First-principles data

Q: What does GGA-PBEsol give for adsorbed H* on the (111) facet of Rh (Fm-3m, No. 225) (hcp-hollow adsorption of H midway between close-packed steps (type B, triangular microfacet), 3-fold coordinated by terrace Rh, H–H spacing 8.0 Å in the step direction, unreconstructed vicinal (332) with 12.3 Å terraces) (remark: converged only to about 0.04 eV)?
A: The work-function shift Δφ with respect to the clean surface is 0.00 eV.

Q: What does GGA-PBEsol give for the Pd impurity on the (111) surface of Cu (Fm-3m, No. 225) (fcc-site adsorption of atomic Pd on the terrace, line density 1 per 7.6 Å of step, non-reconstructed (332) vicinal face with close-packed B steps (triangular risers), 11.7 Å terrace width) (remark: converged only to about 0.04 eV)?
A: The work-function shift Δφ with respect to the clean surface is -0.17 eV.

Q: What does GGA-PBEsol give for the Zn impurity on the (110) surface of Mo (Im-3m, No. 229) (stepped (5 4 -1) surface without reconstruction, 11.5 Å terraces, steps parallel to [1-11], one step-edge Mo replaced by Zn every 8.1 Å along the step) (remark: converged only to about 0.04 eV)?
A: The work-function shift Δφ with respect to the clean surface is -0.01 eV.

Task: estimate the GGA-PBEsol result for adsorbed I* on the (0001) facet of Ru (P6_3/mmc, No. 194) (close-packed A step with fourfold microfacet, stepped (01-19) without reconstruction (A and B steps alternate, average terrace width 10.5 Å), I* in a terrace-center fcc hollow, 3-fold coordinated by terrace Ru, 8.1 Å of step per I*) (remark: converged only to about 0.04 eV).
Answer: work-function shift Δφ with respect to the clean surface -0.19 eV

Q: What does GGA-PBEsol give for the In impurity on the (111) surface of Ir (Fm-3m, No. 225) (unreconstructed (332) vicinal face, close-packed B ledges with triangular microfacets, 12.5 Å terraces, In(ad) in an hcp hollow on the terrace, one per 8.1 Å of ledge) (remark: converged only to about 0.04 eV)?
A: The work-function shift Δφ with respect to the clean surface is -0.48 eV.